Simulation summary

(100) germanium with a 2×1 dimer reconstruction and every dimer atom singly H-terminated, etch step (*Ge)GeF3 + H2O(g) → *GeH + GeF3(OH)(g) (H2O breaking the last Ge-Ge back bond; once the site has reacted with 2 HF), 1.28 nm² supercell
functional: r²SCAN+rVV10
remark: may include the relief of strain in an etched pit
new Ge-H bond length in the product: 1.54 angstrom